K3Na6As2P [Immm] (+1.5% biaxial strain in the (010) plane) was studied in DFT-PBEsol, where its cell volume per atom equals 24.5 Å³ per atom.
Within GFN1-xTB (tight binding), Ge1 Si11 [Pmm2, No. 25] is found to have a lowest zone-center optical phonon frequency (negative if imaginary) of 79.14 cm-1.